Computed values

Sc2PdSb3 (space group P-4m2), -1.5% biaxial strain in the (001) plane | HSE06 hybrid DFT | computed E_g 0.00 eV
tetragonal NbAlMo₆ (space group #123), (001) in-plane biaxial strain of +3% | r2SCAN meta-GGA | computed E_g 0.00 eV
tetragonal HfPt₂NiGe₂ (space group #115) | HSE06 hybrid DFT | computed E_g 0.00 eV
orthorhombic Co₃Pd (space group #59), fixed Co₃Ni cell | HSE06 hybrid DFT | computed E_g 0.00 eV
monoclinic CBr₂OS (space group #14), fixed CCl₂OS cell | DD-r2SCANH+SOC | computed E_g 4.23 eV
rhombohedral SrPbLa₂CoTe₂O₁₂ (space group #146), fixed BaSrLa₂CoTe₂O₁₂ cell | HSE06 hybrid DFT | computed E_g 3.77 eV
Gd2S3-type Y₂O₃, uniaxial strain ∥ [010]: -2% | HSE06 hybrid DFT | computed E_g 4.31 eV; vs experiment: unstrained Y2O3 (Ia-3): band gap 5.6 eV (approximate value)
monoclinic RbAsCl₄ (space group #5) | HSE06 hybrid DFT | computed E_g 4.11 eV